First-principles data

The (101) surface of BeGeB2N4 (space group I-42m) was studied in r2SCAN meta-GGA, where its surface energy equals 2.57 J/m2. Within r2SCAN meta-GGA, the (14-50) surface of Cs2Rb3KTa2O8 (space group R3) (remark: perhaps lowered by a distortion) is found to have a surface energy of 0.29 J/m2. an AcSSe(201) slab (space group Pnma, No. 62) was studied in r2SCAN meta-GGA, where its surface energy equals 0.55 J/m2. The (110) surface of Cu2SiTe3 (space group Cc) was studied in r2SCAN meta-GGA, where its surface energy equals 0.35 J/m2. Within r2SCAN meta-GGA, an intermetallic LiMgAg6(100) slab (space group Fm-3m, No. 225) is found to have a surface energy of 0.95 J/m2. Within r2SCAN meta-GGA, a (100)-oriented surface of BaNiO3 (barium nickel trioxide) (space group Pn-3, No. 201) (nonmagnetic calculation) (remark: may be polar) is found to have a surface energy of 0.71 J/m2. The (0001) surface of Mn2Co4AlSi (space group R-3m) was studied in r2SCAN meta-GGA, where its surface energy equals 2.65 J/m2. an intermetallic RuPt5(102) slab (space group P4/mmm, No. 123) was studied in r2SCAN meta-GGA, where its surface energy equals 1.98 J/m2. A (10-2)-oriented surface of (SF3)(BF4) (trifluorosulfonium tetrafluoroborate) (space group P21/m, No. 11) was studied in r²SCAN+rVV10, where its surface energy equals 0.12 J/m2. The (10-12) surface of BaAlGe (space group P-6m2) was studied in r2SCAN meta-GGA, where its surface energy equals 0.80 J/m2. a zinc aluminate spinel(311) slab was studied in r2SCAN meta-GGA (remark: may be polar), where its surface energy equals 1.96 J/m2. A (101)-oriented surface of zinc beryllium oxide (ZnBe31O32) (space group I-4m2, No. 119) was studied in r2SCAN meta-GGA (remark: may be polar), where its surface energy equals 2.61 J/m2. A (101)-oriented surface of ZnAl2Te4 (zinc aluminum telluride) (space group P-42c, No. 112) was studied in r2SCAN meta-GGA, where its surface energy equals 0.36 J/m2. Within r²SCAN+D4, a (011)-oriented surface of titanium selenide (TiSe5) (space group Fmm2, No. 42) is found to have a surface energy of 0.23 J/m2. Within r2SCAN meta-GGA, a (310)-oriented surface of nickel gallium boride (Ni3GaB) (space group Pm-3m, No. 221) (nonmagnetic calculation) is found to have a surface energy of 1.53 J/m2. The (01-12) surface of GaF3 (space group R-3c) was studied in r2SCAN meta-GGA, where its surface energy equals 0.85 J/m2.